DFT results

Mg₂Pt₃B (P4₃32)
functional: DFT (r2SCAN)
net spin moment: 0.0 μB per atom

ordered Pd₂In₀.₅Al₀.₅ (Pmn2₁)
functional: r2SCAN+rVV10
net spin moment: 0.0 μB per atom

CsNdTe₂ (P6₃/mmc)
functional: vdW-DF-cx
remark: 4f moments left out
net spin moment: 0.0 μB per atom

Cu₂Se (C2/c)
functional: DFT (r2SCAN)
net spin moment: 0.0 μB per atom

Li₅Zn₂N₃ (R3m)
functional: DFT (r2SCAN)
net spin moment: 0.0 μB per atom

KZr₁₈C₉Br₁₈ (P3̄m1)
functional: DFT (r2SCAN)
net spin moment: 0.0 μB per atom

Li₂SiTeS₂ (Cmc2₁)
functional: DFT (r2SCAN)
net spin moment: 0.0 μB per atom

Cd₃Sn (Pmmn)
functional: DFT (r2SCAN)
net spin moment: 0.0 μB per atom

VRh₄Cd₄Zn (Cmmm)
functional: DFT (r2SCAN)
net spin moment: 0.0 μB per atom

CoRu₃Si₄ (Im3̄m)
functional: DFT (r2SCAN)
net spin moment: 0.1 μB per atom

Ba₆SrCuSn₈O₂₄ (Cm)
functional: r2SCANh
remark: the magnetic order is undecided
net spin moment: 0.0 μB per atom

Mg₃Si₂Se₆ (P3̄1c)
functional: r2SCAN+rVV10
net spin moment: 0.0 μB per atom

Cs₂Ta₂Te₃S₃ (Cm)
functional: r2SCAN+rVV10
net spin moment: 0.0 μB per atom

NiCu₇ (Fm3̄m)
functional: DFT (r2SCAN)
net spin moment: 0.0 μB per atom

Ba2AgO3 (Pbcm)
functional: DFT (r2SCAN)
net spin moment: 0.0 μB per atom

K2Mo3S4 (R-3)
functional: DFT (r2SCAN)
net spin moment: 0.0 μB per atom